ordered Cd0.6Hg0.4Se0.2Te0.8 [#160], (11-20) surface, slab thickness = 4.5 Å by BEEF-vdW (remark: doubtful: it includes the strain energy of another functional's geometry) -> surface energy 0.17 J/m²
Cd1 S3 Zn2 [#44], (100) surface, slab thickness = 3.9 Å by PET-MAD-S 1.6 (machine-learned potential) -> surface energy 0.41 J/m²
Ag4 Lu1 [#87], (110) surface, slab thickness = 9.4 Å by PET-OMat-S (machine-learned potential) -> surface energy 0.98 J/m²
Co1 Ni2 Zn1 [#166], (11-20) surface, slab thickness = 5.0 Å by PBEsol -> surface energy 2.25 J/m²
YRhGa [Pnma], (010) surface, 8.5 Å film by PBEsol -> surface energy 1.55 J/m²
Pd1 V4 [#69], (010) surface, slab thickness = 4.2 Å by r2SCAN -> surface energy 2.37 J/m²
C2 Ni1 Sc1 [#129], (100) surface, slab thickness = 6.7 Å by r2SCAN -> surface energy 2.22 J/m²
Cs2 Na1 O4 V1 [#11], (010) surface, slab thickness = 9.2 Å by r2SCAN+D3(BJ) (remark: doubtful: it includes the strain energy of another functional's geometry) -> surface energy 0.51 J/m²